Calculated properties

r²SCAN+rVV10 predicts that V_O near the amorphous-Al<sub>2</sub>O<sub>3</sub>/SnO(001) interface (at a depth of 4.9 Å in amorphous Al<sub>2</sub>O<sub>3</sub> from interface 2, 3-fold coordinated by Al) (remark: one site in one model; one charge is only metastable; a lower structure may be missing; the same calculation in HSE06 missed its lab check) has a thermodynamic charge transition level ε(+2/+1) referenced to the SnO valence band maximum of 0.52 eV and a thermodynamic charge transition level ε(+2/0) referenced to the SnO valence band maximum of 0.03 eV.